First-principles data

| formula | space group | theory | result |
|---|---|---|---|
| RbBaSb | P63/mmc | DFT (LDA) | shear modulus (Hill average) 11.54 GPa; Young's modulus (Hill average) 30.20 GPa; elastic constant C11 50.95 GPa; elastic constant C12 36.64 GPa; elastic constant C13 7.69 GPa; elastic constant C33 40.99 GPa |
| BiRuNb | F4̄3m | DFT (LDA) | shear modulus (Hill average) 54.06 GPa; Young's modulus (Hill average) 147.2 GPa; elastic constant C11 265.3 GPa; elastic constant C12 133.1 GPa; elastic constant C44 47.24 GPa |